DFT results

ordered Ba0.5Ca0.5Y2O4 (F-43m) by MACE-MPA-0 (machine-learned potential) -> lowest zone-center optical phonon frequency (negative if imaginary) 97.67 cm^-1
Ag1 Cl4 K2 Rb1 (P2/m) by PBEsol -> real refractive index (193 nm) 2.184, imaginary refractive index (193 nm) 0.579, static refractive index n(0) averaged over directions 1.657